Computed values

PET-OMAD-S (machine-learned potential) predicts that PdCuSn₄ [P4/mmm] (on the lattice of PdAgSn4) has a bulk modulus B0 of 56 GPa.

HSE12s predicts that OsS₂Br₁₂ [C2/m] has a computed bandgap of 1.42 eV.

HSE06+D3 predicts that germanium(IV) sulfide [P2₁/c] (on the lattice of SiS2) has an effective mass of electrons of 0.70 m₀.

r2SCAN gives Hf₂MnPt₉ [I4/mmm] (remark: not the ground state) a volume per atom of 15.7 Å3/atom.

GFN1-xTB (tight binding) predicts that Ge₂C₃ [Imma] has an electronic density of states near the Fermi level (within about 0.2 eV) of 0.220 states/eV per atom.

HSE06 predicts that Pd₃C [P6₃22] has an electronic density of states near the Fermi level (within about 0.2 eV) of 0.301 states/eV per atom.

r2SCAN predicts that ScAg₅As [P4/mmm] (+2% biaxial strain in the (001) plane) has a lattice parameter a of 4.364 angstrom, a c-axis lattice parameter of 7.166 angstrom, a density of 8.023 g/cc, an average nearest-neighbor distance of 2.780 angstrom, a shortest Sc–neighbor distance in the first coordination shell of 2.933 angstrom and a longest Sc bond length in the first coordination shell of 3.086 angstrom.

PBEsol gives Ti₂Au₃ [Cmcm] an electronic density of states near the Fermi level (within about 0.2 eV) of 0.664 states/eV per atom, a near-EF spin polarization of 28.78 % and a maximum local spin moment of 0.451 μ_B.

HSE06 predicts that Sr₂LuInTe₄ [P2/m] (at 3 GPa) has a computed bandgap of 0.00 eV.

MS-PBEl gives V₆WRu [P4/mmm] (remark: doubtful: it includes the strain energy of another functional's geometry) a heat of formation of -0.22 eV atom⁻¹.

HISS predicts that MnPd₃Ni₁₂ [P4/mmm] (remark: doubtful: the run may have ended in a false, metastable or unconverged electronic or spin state) has an electronic density of states near the Fermi level (within about 0.4 eV) of 0.246 states/eV per atom, a near-EF spin polarization of -13.97 % and a maximum local spin moment of 4.088 μ_B.

PBEsol predicts that MgMnCoPt [P-42m] (+2% biaxial strain in the (100) plane) has a total magnetic moment per atom of 1.06 μB/atom.

HSE06 gives Y₂TaP₃O [Immm] a lowest optical-branch frequency at the BZ center (negative for an imaginary mode) of -114.0 cm⁻¹.

HSE06 predicts that dizinc stannate [I-42d] (at 2.5 GPa) has a volume per atom of 12.7 Å3/atom.

HSE06 predicts that Au₃Ag [Pmm2] has a heat of formation of -0.04 eV atom⁻¹.

PBEsol gives ThCr2Si2-type BaPd2As2 [I4/mmm] (at 4.5 GPa) (remark: without LO-TO splitting) a highest phonon wavenumber at q = 0 (without LO–TO splitting) of 198 cm⁻¹.

PET-OMat-S (machine-learned potential) predicts that CdMgSeTe [Pmn21] has a heat of formation of -0.82 eV atom⁻¹.

HSE06 gives MnFe₄Al₃ [P4/mmm] (-1% uniaxial strain along [001]) a computed bandgap of 0.00 eV.

PBEsol+SOC gives CePt₂Zn₃ [P6/mmm] (-3% biaxial strain in the (0001) plane, other dimensions held) a total magnetic moment per atom of 0.01 μB/atom.

HSE06 gives Pb₂LiCuS₂F₂ [P-4m2] (-3.6% biaxial strain in the (001) plane) a volume per atom of 16.8 Å3/atom.

HSE06 predicts that TaMoCo₃Cu [R3m] has an electronic density of states near the Fermi level (within about 0.2 eV) of 0.513 states/eV per atom, a near-EF spin polarization of -20.44 % and a maximum local spin moment of 2.156 μ_B.

PBEsol predicts that V5MoRu4 [P4/mmm] has a computed bandgap of 0.00 eV.

rVV10 gives ordered In₀.₅Ga₀.₅S₀.₅Se₀.₅ [R3m] (+1.6% biaxial strain in the (0001) plane) a volume per atom of 26.9 Å3/atom.

MACE-MPA-0 (machine-learned potential) gives Ge₅Si₄C [Imm2] (+3% biaxial strain in the (001) plane) a strain energy Es of 10.67 meV/atom and a mean in-plane stress σ∥ (positive = tensile) of 2.877 GPa.

GLLB-SC gives zinc telluride [P6₄22] a hole effective mass mh* harmonically averaged over directions of 0.120 m₀. Experiment gives ZnTe (phase not stated) a hole mass of 0.6 m_e (directional geometric average mass).

PBEsol predicts that NiPt [Pmma] (at 9 GPa) has a volume per atom of 12.4 Å3/atom.

CAM-B3LYP gives Sr₄Li₃AgTe₄F₄ [I-42m] (-2% uniaxial strain along [110]) a computed bandgap of 6.07 eV.

MACE-MPA-0 (machine-learned potential) gives AgCu₂VSe₄ [P-42m] a Hill-averaged shear modulus GH of 12.53 GPa, a Young's modulus E in the Hill approximation of 32.12 GPa, an elastic stiffness constant C11 of 50.88 GPa, an elastic stiffness constant C12 of 11.41 GPa, an elastic stiffness constant C13 of 14.41 GPa and an elastic stiffness constant C33 of 39.29 GPa.

TM predicts that GaBP₂ [P3m1] has a heat of formation of -0.11 eV atom⁻¹.

DD-r2SCANH predicts that BeCd₆S₇ [R3] has a computed bandgap of 2.82 eV.

PBEsol gives Ru₂Ni₄CoCu [C222] a bulk modulus B0 of 260 GPa.

r2SCAN predicts that Ru4Pt3 [I4/mmm] has an electronic density of states near the Fermi level (within about 0.2 eV) of 0.819 states/eV per atom.